* KNaGe2As2, (11-20) film, about 8 Å thick: HSE12s E_vac − E_CBM 2.6 eV
* wurtz-kesterite Ag2FeSiS4, neutral Ag self-interstitial, 32 atoms/cell: PBEsol electronic density of states near the Fermi level (within about 0.4 eV) 0.316 states/eV per atom, spin polarisation in the vicinity of the Fermi level -96.25 %, total spin moment per cell 15 μB, largest local spin magnetic moment μ_spin 2.954 μB
* ScIn3GaN5 in R3m, rhombohedral, neutral vacant N site (next to 3 In and 1 Sc), 30 atoms per supercell, pure elements as reference: r2SCAN+D3(BJ) (remark: doubtful: it includes the strain energy of another functional's geometry) formation energy 2.2 eV
* SrNiF6 in R-3m, rhombohedral, (11-20)-oriented surface, film thickness 3.6 Å: r2SCAN-L (remark: doubtful: it includes the strain energy of another functional's geometry) surface energy per unit area 0.3 J/m²